Compound; Space group; Functional; Remark; ΔH_mix relative to HfTa2Mo3C6 (Pm) and HfTa2W3C6 (Pm) [meV per atom]
HfTa2Mo2WC6; Pm; DFT (LDA); doubtful: it includes the strain energy of another functional's geometry; -2.359